orthorhombic Sr2Ir4InSb3 (space group C222), antimony-site germanium (4-fold site), 1/9 substitution
functional: r2SCAN
substitution energy: 0.28 eV

monoclinic Y4SnPTe2 (space group P2/m), neutral phosphorus on the tellurium site (site 2 of 2), 32-atom supercell, referenced to the pure elements
functional: LDA
remark: doubtful: it includes the strain energy of another functional's geometry
formation energy: 0.25 eV

Au2InSn3 (space group P-6m2), Zn substituting for Au (next to 1 Au, 1 In and 6 Sn), 1 in 12
functional: HSE06
DOS near EF (about ±0.4 eV): 0.388 states/eV per atom

Ge3Si3N8 (space group Cc)
functional: MACE-MPA-0 (machine-learned potential)
Debye temperature from elastic constants: 714.9 K

A15 V3Ir (space group Pm-3n), Zr substituting for V, 1 in 24
functional: PBEsol
DOS near EF (about ±0.4 eV): 0.822 states/eV per atom

IrRh2, film, in (001) orientation,, around 11 Å in thickness
functional: HSE06
electron work function: 5.53 eV

YSc5S6 (space group C2/m), (010) surface, 16.5 Å film
functional: BEEF-vdW
electron work function: 3.30 eV

orthorhombic ordered Zr0.4Ti0.6C (space group Immm)
functional: r2SCAN
unit cell dimension a: 3.173 Å
lattice constant b: 4.513 Å
c-axis lattice parameter: 15.87 Å
ρ: 5.644 g/cm³
mean distance to the closest neighbouring atom: 2.208 Å
minimum distance between any two atoms: 2.174 Å